DFT results

CoCrO<sub>4</sub> in No. 62; r2SCAN; max. atomic spin moment m<sub>s</sub>: 2.444 Bohr magnetons
Ni<sub>5</sub>TlF<sub>12</sub> in No. 65; r2SCAN; max. atomic spin moment m<sub>s</sub>: 1.760 Bohr magnetons
Fe<sub>2</sub>BiAsO<sub>6</sub> in No. 146, in the ferromagnetic phase; PBE+U; max. atomic spin moment m<sub>s</sub>: 4.230 Bohr magnetons
EuIr<sub>2</sub>P<sub>2</sub> in No. 154; PBE+U; max. atomic spin moment m<sub>s</sub>: 6.700 Bohr magnetons
BiNiO<sub>2</sub>S in No. 99; HSEsol; max. atomic spin moment m<sub>s</sub>: 1.256 Bohr magnetons
Ba<sub>2</sub>Mg<sub>2</sub>FeF<sub>10</sub> in No. 12; PBE+U; max. atomic spin moment m<sub>s</sub>: 3.780 Bohr magnetons
CdMnCl<sub>4</sub>, nanosheet, uniaxially strained in-plane by -1%, normal to a shortest lattice vector; PBE+U; max. atomic spin moment m<sub>s</sub>: 4.642 Bohr magnetons
CoZn5O6 in Cm; PBEsol+U (remark: not the ground state); max. atomic spin moment m<sub>s</sub>: 2.682 Bohr magnetons
Ni-diopside (CaNiSi<sub>2</sub>O<sub>6</sub>), under uniaxial strain of +1% in the [001] direction; PBE; max. atomic spin moment m<sub>s</sub>: 1.623 Bohr magnetons; E(ε) − E(0): 0.450 meV atom⁻¹; uniaxial stress (tension positive): 1.527 GPa
VMoSSe3 in P3m1, no. 156, using the WMoSSe3 cell parameters; r2SCAN (remark: doubtful); max. atomic spin moment m<sub>s</sub>: 1.085 Bohr magnetons
rokühnite (H<sub>4</sub>FeO<sub>2</sub>Cl<sub>2</sub>), +1.5% (010) biaxial strain; PBEsol; max. atomic spin moment m<sub>s</sub>: 3.274 Bohr magnetons; E(ε) − E(0): 0.615 meV atom⁻¹; average of the two in-plane principal stresses (tension taken as positive): 0.562 GPa
ScBi<sub>2</sub>FeO<sub>6</sub> in No. 146, under uniaxial strain of +0.75% in the [0001] direction; HSEsol (remark: not the ground state); max. atomic spin moment m<sub>s</sub>: 3.970 Bohr magnetons
Mn<sub>2</sub>CoNiSb<sub>2</sub> in No. 160, +1.6% (11-20) biaxial strain; PW91; max. atomic spin moment m<sub>s</sub>: 3.775 Bohr magnetons
Sr2VGaO5 in Ima2; PBE+U; max. atomic spin moment m<sub>s</sub>: 1.850 Bohr magnetons
LaFeO<sub>3</sub> in No. 221; PBE+U; max. atomic spin moment m<sub>s</sub>: 4.356 Bohr magnetons [experimental value: LaFeO3 (Pnma): ordered moment 4.6 μB (for Fe)]
CrS in No. 194; HSE06 (remark: not the ground state); max. atomic spin moment m<sub>s</sub>: 3.171 Bohr magnetons [experimental value: CrS (monoclinic, C2/c): ordered moment 3.4 μB (for Cr, neutron diffraction)]
BaGd<sub>2</sub>FeSe<sub>5</sub> in No. 140; PBE+U; max. atomic spin moment m<sub>s</sub>: 6.900 Bohr magnetons
Ba<sub>2</sub>CoSO<sub>6</sub> in No. 5; PBE+U; max. atomic spin moment m<sub>s</sub>: 2.660 Bohr magnetons
CdCoBr<sub>4</sub>, nanosheet; HSE06; max. atomic spin moment m<sub>s</sub>: 2.695 Bohr magnetons
Ag2Mn3NbO8 in C2/m; r2SCAN; max. atomic spin moment m<sub>s</sub>: 3.820 Bohr magnetons
Rb6MnO4 in P63mc; PBEsol (remark: not the ground state); max. atomic spin moment m<sub>s</sub>: 3.436 Bohr magnetons
Tl2VCS in P-6m2; HSE06; max. atomic spin moment m<sub>s</sub>: 1.528 Bohr magnetons
Sr2ScMnO5F in Pmmm; r2SCAN (remark: not the ground state); max. atomic spin moment m<sub>s</sub>: 2.824 Bohr magnetons
Ta<sub>2</sub>Cr<sub>3</sub>Si in No. 194; PBE; max. atomic spin moment m<sub>s</sub>: 0.000 Bohr magnetons
Mg<sub>4</sub>Fe<sub>6</sub>O<sub>13</sub> in No. 42; r2SCAN; max. atomic spin moment m<sub>s</sub>: 3.960 Bohr magnetons
Sr<sub>2</sub>NiTeO<sub>6</sub> in No. 87; r2SCAN (remark: not the ground state); max. atomic spin moment m<sub>s</sub>: 1.668 Bohr magnetons
Fe2AlO4 in R3m; PBE+U; max. atomic spin moment m<sub>s</sub>: 4.300 Bohr magnetons
Pb<sub>2</sub>TiTaO<sub>6</sub> in No. 123; PBE (remark: doubtful); max. atomic spin moment m<sub>s</sub>: 0.141 Bohr magnetons
Y<sub>4</sub>Fe<sub>3</sub>Rh<sub>6</sub>Si<sub>5</sub> in No. 166; PBE; max. atomic spin moment m<sub>s</sub>: 0.990 Bohr magnetons
Na<sub>4</sub>FeNi<sub>3</sub>O<sub>8</sub> in No. 12; r2SCAN; max. atomic spin moment m<sub>s</sub>: 3.650 Bohr magnetons
Nd<sub>2</sub>O<sub>2</sub>Se in No. 164, (0001)-plane biaxial strain: +2%, cell clamped out of plane; r2SCAN; max. atomic spin moment m<sub>s</sub>: 2.681 Bohr magnetons
V2Al9Pb3 in P-3m1; PBE; max. atomic spin moment m<sub>s</sub>: 0.000 Bohr magnetons